DFT results

When Tiᵢ diffusion in Si (diamond-cubic, q=+1, unpaired electrons: 3) is calculated with CCSD(T) embedded in RPA+, the migration barrier (in all three dimensions) is 2.03 eV. We ran DD-RSH-CAM on interstitial H in Na2PdO2 (Immm) and found that its transition level above valence band (+1/0) is 2.77 eV, its transition level below conduction band (+1/0) is 2.09 eV, its transition level above valence band (0/-1) is 3.79 eV and its transition level below conduction band (0/-1) is 1.06 eV. When an orthorhombic AsLiYb(101) slab (Pnma, No. 62) (top layer Li, then As) is calculated with r2SCAN meta-GGA, the surface energy is 0.88 J/m2. We ran r2SCAN with HSE06 band edges on C vacancy in Al5C3N (P63/mmc) (site 4f at 1/3 2/3 0.14, in the growth that favours it most) and found that its formation energy with Fermi level in mid gap is 0.99 eV. When trigonal Cl₇TeZr₃ (P3m1, No. 156) is calculated with r2SCAN+rVV10, the formation energy is -1.96 eV/atom. We ran HSE06 hybrid DFT on the (101) surface of Pr6N3S4Br (Pnma) (ending in S (out of PrNS) over Pr, Pr, S, N, Pr2NS2, S, Pr, PrN (out of PrNS) and Pr, from the bulk band edges) (remark: 4f levels left out) and found that its electron affinity is 3.32 eV. We ran r2SCAN meta-GGA on the (100) surface of La2CuGe6 (Amm2) (ending in La2Ge2 over CuGe4) and found that its work function is 3.20 eV. We ran r2SCAN+U on an orthorhombic FeKNa₂O₃(001) slab (Pnma, No. 62) (top layer 2 Na, then O) and found that its surface energy is 0.97 J/m2. We ran r2SCAN with HSE06 band edges on a substitutional nitrogen impurity at the oxygen site (N_O) in monoclinic Bi₂O₁₃P₄ (C2/c, No. 15) (Wyckoff position 4e (0, 0.27, 0.25), at the chemical potential limit most favorable to the defect) and found that its formation energy with Fermi level at valence band top (charge +1) is 1.57 eV, its formation energy with Fermi level at valence band top (charge 0) is 2.36 eV and its formation energy with Fermi level at valence band top (charge -1) is 4.31 eV. When a complex of a substitutional copper impurity at the zinc site and a substitutional lithium impurity at the zinc site (Cu_Zn–Li_Zn) in wurtzite OZn is calculated with HSE06 hybrid DFT, the net spin moment (charge 0) is 2 μB and the net spin moment (charge -1) is 1 μB. When an orthorhombic EuSn(010) slab (Cmcm, No. 63) (top layer Eu, then Sn) is calculated with r2SCAN meta-GGA, the surface energy is 0.47 J/m2. We ran PBE0 on C on O's site next to Mg on Zr's site in monoclinic ZrO2 (P21/c) and found that its transition level above valence band (+4/+2) is 2.96 eV, its transition level above valence band (+2/0) is 3.95 eV, its transition level above valence band (0/-2) is 4.03 eV and its transition level above valence band (-2/-4) is 4.12 eV. When a monoclinic O₆PSrV(100) slab (P2₁/c, No. 14) (top layer O, then O and VP) is calculated with r2SCAN meta-GGA, the outer atoms move out from slab middle (O) is -0.19 Å. We ran r2SCAN meta-GGA on an orthorhombic AsCu₁₂S₁₆Sb₃(011) slab (Amm2, No. 38) (top layer 7 S, then S) and found that its work function is 5.96 eV. We ran HSE06 hybrid DFT on the (001) surface of ZnTa2O6 (Pbcn) (ending in 2 O over O, from the bulk band edges) and found that its electron affinity is 4.05 eV. We ran HSE06 hybrid DFT on interstitial Ti in TiSn9O20 (C2/m) and found that its transition level above valence band (+4/+3) is 2.32 eV and its transition level below conduction band (+4/+3) is 0.95 eV.